First-principles data

compound & symmetry & system & functional & elastic strain energy [meV/atom] & stress in shear [GPa] \\
\hline
Cs3BiSbBr9 & P3m1 & +1.12% shear strain between [11-20] and [1-100] & PET-MAD-S 1.6 (machine-learned potential) & 0.073 & 0.064 \\